At the r2SCAN level, 1T-LiTiS2 (space group P-3m1) shows a crystal density of 3.06 g/cc, a formation energy with respect to competing phases of -36 meV per atom and a cohesion energy of 4.68 eV/atom.
According to r2SCAN+rVV10, K2Rb5Te3 (space group Cmcm, no. 63) has a formation enthalpy of -1.1 eV/atom.